Calculated properties

1. NaCaInAs₂ [Cmc2₁]: HSE06 theoretical least direct gap 0.77 eV, density 4.46 g/cm³
2. ordered Cs₀.₅Rb₀.₅PdTe₂ [C222₁]: HSE06 theoretical least direct gap 1.21 eV
3. Ag3V5O14 [P31m]: HSE06 theoretical least direct gap 3.35 eV
4. Ba2PbMoO6 [R3]: HSE06 theoretical least direct gap 2.31 eV, theoretical band gap with spin-orbit coupling 2.20 eV